Simulation summary

Compound; Symmetry; Case; Method; Remark; Result
NiF3; -; (11-20)-oriented film, about 10 Å thick, with Br for the outermost F; HSE; -; largest spin moment on one atom 1.718 μB
CuNi2; C2/c, monoclinic; (001)-oriented surface, 8.1 Å film; HSEsol; doubtful: it includes the strain energy of another functional's geometry; surface energy 1.4 J/m2
Cs2MoOF5; I4mm; (100) surface, 9.7 Å film; HSEsol; -; ionization potential 5.8 eV
ordered Ga2.5Al0.5NP2; Cm, monoclinic; neutral P_{Ga} defect (site 5 of 5), 36-atom cell; HSE; -; "calculated widest gap near the Fermi level 0.742 eV; calculated gap between filled and empty levels 0.742 eV"
Mg3ZnCd6S2Te8; P1; -; vdW-DF2; doubtful: it includes the strain energy of another functional's geometry; formation energy -0.7 eV/atom
Mg5Cu; P-62m; (10-10) surface, 13.8 Å film; HSE; -; calculated band gap 0.0 eV
ZnRuTi2; P4/mmm, tetragonal; Ga_{Zn} defect, 1 in 8; LDA; doubtful: it includes the strain energy of another functional's geometry; substitution energy -0.6 eV
GaAuSe2; P42/m, tetragonal; I_{Se} defect, 1 in 16; GGA-PBEsol; -; substitution energy 1.2 eV
Ga2Ba3Ge2; Immm, orthorhombic; (010)-oriented surface, 12.4 Å film; GGA-PBEsol; -; calculated band gap 0.0 eV
ordered Ag2Si0.25Ge0.75S3; P1, triclinic; -; r²SCAN; -; electron effective mass 0.23 m_e
Mn6CoPt; P4/mmm; neutral Mn vacancy (next to 2 Co, 8 Mn and 2 Pt), 32-atom cell; BEEF-vdW; doubtful: the cells may be in different spin or electronic states, so their differences needn't come from the stated change; "density of states within about 0.4 eV of the Fermi level 0.961 states/eV per atom; spin polarisation near the Fermi level -8.72 %; net spin moment of the cell 10.97 μB; largest spin moment on one atom 2.545 μB"
InCuSrS3; P21/m, monoclinic; -; HSE; -; calculated smallest direct gap 1.716 eV